DFT results

tantalum molybdenum tin phosphide (Ta3MoSnP3) in Amm2, No. 38 / PBEsol / Debye characteristic temperature from elastic data 370.1 K
VPtGa2 intermetallic in P4/mmm, No. 123 / PBEsol / Debye characteristic temperature from elastic data 291.4 K
LaGaSe2 in P21 / HISS+SOC / Debye characteristic temperature from elastic data 276.3 K
zirconium tantalum titanium boride (ZrTa2TiB4) in Pmm2, No. 25 / PBEsol / Debye characteristic temperature from elastic data 643.0 K
MgHg2ZnS4 in R3m / HISS / Debye characteristic temperature from elastic data 234.8 K
platinum palladium silicide (Pt3PdSi2) in C222, No. 21 / HSE06 / Debye characteristic temperature from elastic data 305.2 K
Ga4BSb5 in Imm2, No. 44 / PET-OMAD-S (machine-learned potential) / Debye characteristic temperature from elastic data 257.3 K
Ba2HfSe4 in I4/mmm / PBEsol / Debye characteristic temperature from elastic data 219.8 K
ZnSiN2 in P3m1 / PBEsol / Debye characteristic temperature from elastic data 672.6 K
GeSi8C in R3m, No. 160 / HSE06 / Debye characteristic temperature from elastic data 615.0 K
palladium zinc oxide (Pd3ZnO6) in Cmmm, No. 65 / PBEsol / Debye characteristic temperature from elastic data 424.3 K
zirconium indium silicide (ZrIn2Si) in I4/mmm, No. 139 / HSE06 / Debye characteristic temperature from elastic data 305.7 K
Pb2Ge3C in Cm, No. 8 / PBEsol / Debye characteristic temperature from elastic data 233.0 K
indium gallium aluminum antimonide (InGaAl2Sb4) in Amm2, No. 38 / PBEsol / Debye characteristic temperature from elastic data 246.2 K
LaPtAsO6 in P312, No. 149 / LDA / Debye characteristic temperature from elastic data 403.7 K
PbGe2Br6 in C2/m, No. 12 / LDA (remark: doubtful: it relaxed to a cell whose proportions differ from the given one's by over 8%) / Debye characteristic temperature from elastic data 110.9 K